compound	space group	system	theory	remark	result
a-InGaZnO (In:Ga:Zn = 4:2:3)	-	O atom (neighbours Ga at 1.96 Å (which has 4 O), Zn at 2.00 Å (4 O), Ga at 2.01 Å (5 O), In at 2.40 Å (6 O)), quenched, defect-free, sample ID 5, 1 eV broadening applied, energy calibrant: measured ZnO peak	LAK with a full core hole on r2SCAN geometries	not checked against measurements; a learned potential made the glass	O K-edge XAS peak cross-section (1st of 2 peaks) 1.40 Mb; O K-edge XAS intensity at the top of peak 2 of 2 (as a cross section) 0.94 Mb
potassium metatantalate	No. 221	cubic perovskite structure, relaxed shear deformation along [1-10] on (110)	HSE06 on r2SCAN geometries	the same calculation in r2SCAN missed its lab check; in r2SCAN an instability sets in before the peak	ideal shear strength (estimated at the r2SCAN peak strain) 32.2 GPa
diffusion of the pair of substitutional Mg and a vacancy on Ni sites along the Σ3 (111)[1-10] symmetric tilt grain boundary in CsCl-type NiAl	-	-	RPBE	not checked against measurements	E_seg relative to the same defect in bulk NiAl (negative = bound) -0.76 eV
Zn and Hf co-doped wurtzite Al0.67Sc0.33N (8.33% and 8.33% of cation sites, respectively)	-	zero stress, single Al24Sc16Hf4Zn4N48 SQS, homogeneous polarization switching via the nonpolar h-BN-like phase	r2SCAN+rVV10	this method missed its lab check; real films switch at far lower fields	theoretical intrinsic coercivity from the steepest slope of the polarization-reversal path, forward 7.2 MV/cm; theoretical intrinsic coercivity from the steepest slope of the polarization-reversal path, backward 6.3 MV/cm
a-InGaZnO (In:Ga:Zn = 5:1:3)	-	O atom (bonded to 3 In and 1 Zn; 3.61 Å from the defect) at an O vacancy (charge +2; the missing O was bonded to 2 In and 2 Zn; nearest metals In at 2.3 Å, In at 2.5 Å, Zn at 2.5 Å, Zn at 2.7 Å and Zn at 2.8 Å)	HSE06 on r2SCAN geometries	such values missed their lab check; a learned potential made the glass; includes a lasting rearrangement of the glass	C_Q (e²qQ/h) of ¹⁷O 2.95 MHz
the reaction CH4* → CH3* + H* on Al/Co-terminated CoAl(110) precovered with 6.6 Al(CH3) per nm²	-	0.91 nm² cell	rev-vdW-DF2	the barrier may be too high, as the path starts above the reactants' lowest state	C-H bond length in the transition state (breaking bond) 1.48 Å; imaginary frequency of the transition state (magnitude, rigid slab) 1003 cm^-1; transition-state net Bader charge of the adsorbate -0.26 e; zero-point vibrational energy correction to the forward reaction barrier -0.12 eV
bare anatase TiO2(101)	-	ordered monolayer of the sulfonic acid C4H10O3S (R-SO3H → RSO3* + H*, R = butyl, H* on a surface anion), 2.58 molecules per nm², 1 per cell	optB88-vdW on rev-vdW-DF2 geometries	this kind of calculation missed its lab check; such changes were mostly too negative	work function shift ΔΦ on coating (vacuum-level step, excluding band bending) -1.11 eV
bimolecular gas-phase exchange ReF6 + TiCl4 → ReClF5 + TiCl3F	-	-	transition-state theory with Eckart tunneling on PW6B95-D3(BJ)//ωB97X-D3(BJ)	not checked against measurements; strong spin-orbit coupling is left out	common logarithm of the high-pressure limiting rate coefficient in cm³ molecule⁻¹ s⁻¹ at 100 °C -22.2; common logarithm of the high-pressure limiting rate coefficient in cm³ molecule⁻¹ s⁻¹ at 200 °C -20.7; common logarithm of the high-pressure limiting rate coefficient in cm³ molecule⁻¹ s⁻¹ at 300 °C -19.7; common logarithm of the high-pressure limiting rate coefficient in cm³ molecule⁻¹ s⁻¹ at 400 °C -19.0
cubic diindium trioxide	-	tellurium-on-oxygen substitution (Te(O)), total magnetic moment 0 μB for q = +2 and 1 μB for q = +1	DD-r2SCAN	one charge is never the lowest (negative U)	mass-weighted structural difference ΔQ = (Σ mi ΔR_i²)^½ between charge states +2 and +1 3.74 amu^½ Å; peak atomic displacement for the +2/+1 charge-state pair 0.21 Å
gaseous Ni(tmeda)(OOH)Cl	-	tmeda: tetramethylethylenediamine	ωB97M-V//ωB97X-D3(BJ)	-	2S+1 (ground state) 3
cation-anion co-doped m-HfO2 (P21/c), Sc on 6.25% of cation sites, H on 3.12% of anion sites	-	zero external stress, random alloy modelled by one Hf30Sc2O62H2 SQS	HSE06 on r2SCAN+rVV10 geometries	not checked against measurements	offset of the highest occupied level from that of the polar Pca2_1 phase, aligned at the anions -0.03 eV; CBM relative to the polar Pca21 phase's CBM, anion-aligned -0.16 eV
fluorinated wurtzite ZnO(10-10) slab, 11.9 F per nm²	-	surface Zn atom (bonded to 3 F and O, and to O of the adsorbate; 1.2 Å below the adsorbate-free surface's top heavy atom) beside intact adsorbed HCOOH, adsorbate coverage of 0.75 per nm²	HSE06 ΔSCF on r2SCAN+rVV10 geometries	its lab check passed, but had no case like this; the surface is metastable, as it has a lower form; its calibration, in a metal, may not carry over; at best metastable, as a reacted form is lower	Zn 2p3/2 BE (vs. E_vac of the adsorbate-free surface, one-point calibration to experiment) 1028.61 eV
hydroxylated monoclinic ZrO2(-111), with 4.5 bridging OH per nm²	-	C atom (in C2H6NZr; bonded to 3 H and N; one of 2 alike) of the adsorbed product of the step O-H* + (O)2Zr(NMe2)2* → (O)3Zr(NMe2)* + HNMe2 (earlier: Zr(NMe2)4 binds at O-H and loses NMe2 as HNMe2, then the grafted group loses NMe2 as HNMe2 to another O-H), coverage 0.75 per nm²	PBEsol ΔSCF on r2SCAN+rVV10 geometries	its lab check passed, but had no case like this; the product may have lower forms	C 1s BE (vs. E_vac of the adsorbate-free surface, one-point calibration to experiment) 290.02 eV
perovskite superlattice with BaTiO3 and BaSnO3 layered parallel to the (111) plane	-	2/2 cation-layer stacking, stress-free, R-3m symmetry, apc ≤ bpc ≤ cpc	DFT-LDA	not checked against measurements	length of lattice vector a 4.011 Å; unit-cell edge length b 4.011 Å; cell length c 4.011 Å; volume per formula unit 64.52 Å³; mean interoctahedral B–X–B bond angle 179.9 deg
bare m-HfO2(-111) surface	-	S atom (in F3S; bonded to 3 F, and to O of the surface) of reacted SF4 (split into F3S (on Hf and O) and F (on Hf)), adsorbate coverage of 0.76 per nm²	r2SCAN ΔSCF on r2SCAN+rVV10 geometries	its lab check passed, but had no case like this; other products may be lower; less sure, as electrons probably drifted into a level that the hole pulls down	S 2p3/2 BE (vs. E_vac of the adsorbate-free surface, one-point calibration to experiment) 174.60 eV
zirconium trialuminide	No. 139	freestanding NW (wire axis ∥ [100], D = 0.94 nm), D0_23, 16-atom axial repeat (Al12Zr4)	RPBE on rescaled r2SCAN geometries	its moments gain little, and may vanish with more k-points	maximum magnetic moment per atomic site 0.11 μB; algebraically smallest magnetic moment on any atom (largest moment defined as positive) 0.00 μB; summed site magnetic moments Σm_i per 16-atom cell 0.34 μB